Calculated properties

crystal; space group; theory; result
LiY2AsO6(11-2) surface; P21/c, #14; r2SCAN meta-GGA; ionization energy 6.40 eV
orthorhombic silicon(IV) sulfide; -; HSE06 hybrid DFT; theoretical band gap 3.85 eV